LDA+U gives CaVZnF6 (P312) (+1.2% biaxial strain in the (0001) plane) a magnetic moment of 0.33 μB/atom.
DFT-PBEsol predicts that ordered TaGe0.5Si1.5 (P4/nmm) (on the lattice of W2GeSi3) has a resistivity from phonons at 300 K (in the basal plane) of 7.917 μΩ cm, a resistivity from phonons at 300 K (along c) of 10.08 μΩ cm, an electron-phonon coupling constant λ of 0.250 and an electrons' mean free path at 300 K of 15.34 nm. Experimentally, unstrained TaGe0.5Si1.5 (alloy, P6222) has a resistivity of 73 μΩ cm (298 K).
SOGGA gives NbVRh2Pt2Zn2 (C222) a volume of 14.0 Å³/atom.
DFT-HSE06 predicts that In2Al2AsBi3 (R3m) (on the lattice of In2Al2AsSb3) has a theoretical band gap of 0.00 eV.
HSE06+D3 gives AgNCO (P21/m) a theoretical smallest direct gap of 4.651 eV.
DFT-PBEsol gives LaScIn2O6 (R-3) (+0.8% uniaxial strain along [11-20]) an energy relative to the unstrained cell of 0.509 meV/atom and a uniaxial stress, positive in tension of 1.368 GPa.
DFT-PBEsol predicts that ZrAu (P4/nmm) has a formation energy of -0.58 eV/atom.
PET-MAD-S 1.6 (machine-learned potential) predicts that Sr2PtCuAs2 (P-6m2) (remark: without LO-TO splitting) has a highest zone-center phonon of 210 cm-1.
DFT-PBEsol gives Ti2Se (P63/mmc) (-3.6% biaxial strain in the (0001) plane) a lowest optical phonon at the zone centre (negative if imaginary) of 96.10 cm⁻¹.
PBEsol+D3 predicts that ordered ZnS0.8Se0.2 (R3m) has a volume of 19.7 Å³/atom.
DFT-r2SCAN gives IrNi5 (Cmmm) (-2.25% biaxial strain in the (010) plane) a magnetic moment of 0.77 μB/atom.
rVV10 predicts that ordered ZrSSe0.5Te0.5 (P3m1) has an elastic constant C33 of 41.69 GPa, an elastic constant C44 of 9.87 GPa and a Poisson's ratio (Hill average) of 0.256.
r2SCAN+D3(BJ)+SOC gives Zr2NbMoC3 (R3m) a density of states within about 0.2 eV of the Fermi level of 0.456 states/eV per atom.
DFT-PBEsol predicts that GaAl3N3P (Amm2) (-1.5% uniaxial strain along [010]) has an energy relative to the unstrained cell of 1.961 meV/atom and a uniaxial stress, positive in tension of -3.275 GPa.
PBEsol+D3 gives AuAlS2 (I-42d) an electron effective mass of 0.17 m_e.
r2SCAN+SOC predicts that Ba2SrMg2As4 (C2/m) has an energy of mixing from Ba3Mg2As4 and Sr3Mg2As4 in the C2/m structure of -12.99 meV/atom.